Simulation summary

Compound & Symmetry & System & Functional & Remark & Result \\
\hline
Nb2MoRu4Ag & No. 123 & -3% biaxial strain in the (001) plane, other dimensions held & rSCAN & - & density of states within about 0.2 eV of the Fermi energy 0.732 states/eV per atom \\
Al$_2$CuNi & P4/mmm & (001) in-plane biaxial strain of +1% & LAK & - & density of states within about 0.2 eV of the Fermi energy 0.234 states/eV per atom; avg. Fermi velocity v$_F$ 9.157 10⁵ m/s \\
tetragonal N$_3$Nb$_4$ & - & uniaxial strain ε = -1.5% along [110] & PBEsol & - & density of states within about 0.2 eV of the Fermi energy 0.403 states/eV per atom; elastic strain energy 3.037 meV/atom; tension-positive uniaxial stress -5.637 GPa \\
CoCu5 & C2/m & on the lattice of CoNi5 & LDA & - & density of states within about 0.2 eV of the Fermi energy 0.829 states/eV per atom; spin polarisation near the Fermi level -50.49 %; largest local spin magnetic moment μ$_{spin}$ 0.815 μ_B \\
NiAu3In & I4mm & +2% biaxial strain in the (100) plane & TASK & - & density of states within about 0.2 eV of the Fermi energy 0.484 states/eV per atom \\
Cr & Im-3m & +0.5% biaxial strain in the (001) plane & vdW-DF & - & density of states within about 0.2 eV of the Fermi energy 0.697 states/eV per atom; avg. Fermi velocity v$_F$ 5.383 10⁵ m/s \\
Co$_3$Fe$_2$Pd$_2$ & R3m & - & r2SCAN & - & density of states within about 0.2 eV of the Fermi energy 0.827 states/eV per atom; spin polarisation near the Fermi level -66.02 %; largest local spin magnetic moment μ$_{spin}$ 3.128 μ_B \\
La2CuAu3In4 & P-4m2 & - & SCAN+rVV10 & doubtful & density of states within about 0.2 eV of the Fermi energy 0.492 states/eV per atom \\
C$_4$Ge$_3$Si$_3$ & Imm2 & +1.5% [010]/[100] shear strain & GFN1-xTB (tight binding) & - & density of states within about 0.2 eV of the Fermi energy 0.130 states/eV per atom; elastic strain energy 0.573 meV/atom; shear stress component 0.887 GPa \\
FeGa$_5$Y$_3$ & P$\bar{6}$2m & - & PBEsol & - & density of states within about 0.2 eV of the Fermi energy 0.762 states/eV per atom; spin polarisation near the Fermi level -55.30 %; largest local spin magnetic moment μ$_{spin}$ 1.334 μ_B; magnetocrystalline anisotropy energy (MAE, easy axis positive) 0.056 meV/atom; MAE per unit volume (positive for easy-axis anisotropy) 0.481 MJ/m³; orbital magnetic moment of the most magnetic element 0.143 μ_B \\
Mg4Sn3 & Immm & at 2 GPa & LDA & - & density of states within about 0.2 eV of the Fermi energy 0.366 states/eV per atom \\
Ga$_4$S$_4$SeTe & C2/m & P = 3 GPa & LDA & - & density of states within about 0.2 eV of the Fermi energy 0.412 states/eV per atom \\
InSc$_3$ & Pm$\bar{3}$m & - & GW (G0W0@PBEsol) & - & density of states within about 0.2 eV of the Fermi energy 1.818 states/eV per atom; avg. Fermi velocity v$_F$ 2.119 10⁵ m/s \\
La2Au3Al4Ge & P-4m2 & -3% uniaxial strain along [100], other dimensions held & vdW-DF-cx & - & density of states within about 0.2 eV of the Fermi energy 0.375 states/eV per atom \\
body-centered cubic palladium & - & - & PBEsol & - & density of states within about 0.2 eV of the Fermi energy 1.239 states/eV per atom; avg. Fermi velocity v$_F$ 4.948 10⁵ m/s \\
Hg$_2$LaZn & Fm$\bar{3}$m & - & r2SCAN & doubtful & density of states within about 0.2 eV of the Fermi energy 0.360 states/eV per atom; avg. Fermi velocity v$_F$ 9.951 10⁵ m/s \\